Computed values

formula; symmetry; system; functional; remark; result; lab value
Ru2CoCu; P-6m2; neutral Cu-on-Co antisite, 36-atom cell; DFT (PBEsol); -; "average outward breathing displacement of the defect's nearest neighbours 0.027 Å; greatest distance moved by any host atom 0.039 Å"; -
Zn2CuAg(100); I-4m2, #119; 5.6 Å thick layer; DFT (PBEsol); -; surface formation energy 1.3 J/m2; -
Mo5NbTa2; I4/mmm, #139; -; DFT (PBEsol); -; calculated band-gap energy 0.0 eV; -
PdPt3Zr2Si4; P-4m2, #115; neutral missing Pd atom, 40 atoms/cell; HSE06 hybrid DFT; doubtful: the average over energy may be far from the value at the Fermi level itself, and can even change the other way; density of electronic states g(E) within roughly 0.4 eV on either side of the Fermi level 0.280 states/eV per atom; -
RhAsP; P21/c, #14; -; optPBE-vdW; doubtful; m_e* 0.42 mₑ; -
rocksalt gallium(III) phosphide(001); -; 12.7 Å thick layer; r2SCAN meta-GGA; -; work function 4.9 eV; GaP (F-43m): work function = 4.8 eV
Li3PS4; Pmn21; neutral P-on-S antisite (site 1 of 3), 32-atom cell; r2SCAN meta-GGA; -; greatest distance moved by any host atom 0.209 Å; -
AlIn3As2Sb2; P1, #1; -; r2SCAN0; -; "calculated largest energy gap near the Fermi level 1.502 eV; calculated E_gap (HOMO-LUMO) 1.502 eV"; -